| formula | space group | system | method | remark | result |
|---|---|---|---|---|---|
| an isolated pair of neutral Cl and Mo atoms | - | lowest electronic state found, relative to the separate atoms | scalar-relativistic r2SCAN | not checked against measurements | interaction energy (0.6 Å apart) 756.8 eV; interaction energy (0.7 Å apart) 466.0 eV; interaction energy (0.8 Å apart) 293.2 eV; interaction energy (0.9 Å apart) 183.7 eV; interaction energy (1 Å apart) 115.2 eV; interaction energy (1.1 Å apart) 74.17 eV |
| F adatoms on the Ni-terminated (100) surface of δ-Ni$_{2}$Si (axes b < a < c) | - | surface cell area 1.05 nm² | optB88-vdW//rev-vdW-DF2 | not checked against measurements; the surface itself rearranges; at best metastable in rev-vdW-DF2; may be far too high, as forms that rebuild the surface were set aside | mean formation energy per adsorbate (13.4 per nm², against F2(g)) -3.29 eV |
| gallium zinc oxide (amorphous, 2 Ga per 1 Zn) | - | Ga atom (bonded to 5 O; 2.72 Å from the defect) at interstitial H (charge +1; as a hydroxyl; nearest metals Ga at 2.4 Å, Zn at 2.5 Å, Zn at 2.5 Å, Ga at 2.7 Å and Ga at 2.8 Å) | HSE06 on r2SCAN geometries | such values missed their lab check; a learned potential made the glass | quadrupole coupling C_Q of ⁷¹Ga 12.4 MHz |
| Re at the coincidence interface of Mo(110) with Ru(0001) | - | most stable site, one solute atom per 1.05 nm², matched at 15:16 surface cells, rotated by 24.7°, Ru strained by 3% and 0.9% | r²SCAN | an idealized interface, with no sites tried inside the Ru | shortest Re-Ru distance from the solute 2.62 Å; shortest Re-Mo distance from the solute 2.64 Å; Bader charge of the Re solute -0.53 e; Voronoi volume of the Re solute 15.2 Å³ |
| removal of PH$_{3}$ from gaseous Ru(CO)$_{4}$(PH$_{3}$) to leave Ru(CO)$_{4}$ | - | - | r2SCAN-D4//ωB97X-D3(BJ) | not checked against measurements | bond dissociation energy at 0 K 1.25 eV |
| gas-phase dissociative electron attachment e⁻ + MoCl2(OEt) → MoCl(OEt) + Cl⁻ | - | - | B2GP-PLYP-D3(BJ)//ωB97X-D3(BJ) | not checked against measurements | thermochemical threshold energy at 0 K 0.76 eV |
| dehydrated a-SiO$_{2}$ surface carrying free OH groups (1.4 per nm²) alongside strained, exposed Si atoms | - | N atom (bonded to H, N and C) of intact adsorbed benzotriazole, areal coverage of 0.69 per square nanometer | r2SCAN ΔSCF on r2SCAN+rVV10 geometries | its lab check passed, but had no case like this; one small patch, and a learned potential made the glass; the surface is metastable, as it has a lower form; less sure, as electrons probably drifted into a level that the hole pulls down | core-level N 1s binding energy (from the vacuum level of the adsorbate-free surface, calibrated to one measured line) 408.72 eV |
| Σ41 (443)[1-10] symmetric tilt grain boundary in fcc Cu | - | - | r²SCAN | this method missed its lab check; a lower structure may exist; may depend on the cell's size | grain boundary energy 0.629 J/m²; excess volume per area 0.28 Å |
| amorphous InGaZnO4 (cooled at 270 K/ps) | - | O atom (bonded to 1 Ga and 3 Zn at 1.92 to 2.13 Å), defect-free, quenched sample 5 | HSE06 on r2SCAN geometries | such values missed their lab check; a learned potential made the glass | quadrupole coupling C_Q of ¹⁷O 1.31 MHz |
| C | Fd-3m | S on C's site, neutral | HSE06 (partly with r2SCAN force constants) + T-matrix | not checked against measurements; from a small supercell, whose images affect the defect strongly; the force constants are rough | resonant phonon-scattering frequency 9.3 THz |
| bare TiN(100) | - | bis(cyclopentadienyl)ruthenium adsorbed on a full inhibitor layer of acetylacetone (enol) (bound by Hacac → C5H7O2* + ½ H2; 3.4 per nm²), less one molecule per cell,, 1.78 nm² cell | rev-vdW-DF2//r2SCAN+rVV10 | not checked against measurements | molecular adsorption energy (negative if bound) -0.48 eV |
| silicon (100)-(2×1) surface whose dimers each carry one NH$_{2}$ and one H, with NH$_{2}$ always on the same side of the row | - | etch step (*Si)2(*SiH)Si(NH2) + HF(g) → (*Si)(*SiH)SiF(NH2) + *SiH (HF breaking the Si-Si back bond), 1.18 nm² surface cell | transition-state theory on HSE06-D3(BJ)//r2SCAN+rVV10 with a ωB97M-V cluster correction | r2SCAN+rVV10 missed its lab check on barriers | log10 of the rate of crossing the barrier in s⁻¹ (from the gas at 1 Torr, per free site, 250 °C) -7.9; log10 of the rate of crossing the barrier in s⁻¹ (from the gas at 1 Torr, per free site, 600 °C) -3.4; log10 of the rate constant of crossing the barrier in s⁻¹ (from the adsorbed state, 25 °C) -16.9; log10 of the rate constant of crossing the barrier in s⁻¹ (from the adsorbed state, 250 °C) -3.9; log10 of the rate constant of crossing the barrier in s⁻¹ (from the adsorbed state, 600 °C) 3.1 |
| wurtzite Ga$_{0.67}$Sc$_{0.33}$N(0001) thin-film capacitor with its top and bottom Al(111) electrodes shorted together | - | 8 cation planes thick, ordered alloy with zigzag chains of the rarer cation, fcc Al strained to fit the film, single domain | PBEsol on r2SCAN+rVV10 geometries | the same calculation in r2SCAN+rVV10 missed its lab check; an electrode reconstructed; an interface reacted; includes any change in the interface's bonding | change in the electron barrier on polarization switching (pointing away from the electrode minus toward it) -0.22 eV |
| NbNi3 | Pmmn | r2SCAN structure, axes a < c < b | HSE06 + Boltzmann transport with a constant mean free path | the same calculation in r2SCAN missed its lab check; so anisotropic that a polycrystal's value can lie far from the mean | apparent carrier density from the size of the mean Hall coefficient at 295 K 3.39 ×10²² cm⁻³; Hall mobility at 295 K per nm of mean free path 1.33 cm²/(V s) |
| clean (111) facet of Pt | - | reaction BuSH → C4H9S* + H* (by C-H scission; BuSH = butanethiol), 1.07 nm² supercell | RPBE//r2SCAN+rVV10 | r2SCAN+rVV10 missed its lab check on barriers; its electronic state is in doubt | activation barrier (from the adsorbed state) 1.18 eV; transition-state energy (relative to the separated reactants) 0.85 eV |
| V(SH)(g) dissociating to V(g) and SH(g) | - | - | ωB97M-V//ωB97X-D3(BJ) | not checked against measurements; a ground state's spin is unsure | bond dissociation energy at 0 K 3.13 eV |